crystal; space group; functional; mean electron mass [electron masses]
CsHHfF6; P1; r2SCAN; 0.63
HfZr2SnO8; P-42m; r2SCAN; 1.17
BaY2O4 (barium yttrium oxide); Fd-3m; LAK; 0.48
LiAs3O8; C2/m; r2SCAN; 0.55
CaAl2S4 (calcium thioaluminate); I422; LMBJ; 0.67
NbOCl2Br; C2/m; HSE06+D3(BJ); 1.06
LaYO2BrI; Imm2; LDA; 0.68
Mg2CdZnO4; R-3m; PBEsol; 0.25